DFT-LDA run on PbIn2SnO6 (R-3) (remark: doubtful) finished: hole conductivity effective mass (directional harmonic mean) = 1.609 mₑ